Computed values

r2SCAN+rVV10 shifted to the HSE06 gap run on AgCuIn2Te2Se2 in No. 5 finished: computed E_onset − E_g = 0.04 eV, threshold energy for direct absorption of 10 per micrometer = 2.00 eV, α_dir(589 nm) = 12 per μm, ideal solar cell efficiency for a 0.5 μm thick absorber with direct absorption only = 24.5 %
DFT-r2SCAN run on La4YCu5 in No. 123 finished: ratio of absorption cross-section to particle volume for a small sphere suspended in water at wavelengths of 400 to 700 nm = 22 μm²/μm³, ratio of absorption cross-section to particle volume for a small sphere suspended in water at wavelengths of 700 to 1350 nm = 7.6 μm²/μm³